First-principles data

Crystal  Symmetry  Method  Remark  Result
Li₂YBiTe₄  P2/m  PET-OMAD-S (machine-learned potential)  -  volume 28.0 Å^3/atom
Nb₁₀CrRe  I4/mmm  MACE-MPA-0 (machine-learned potential)  without LO-TO splitting  ω_max(Γ) 232 cm-1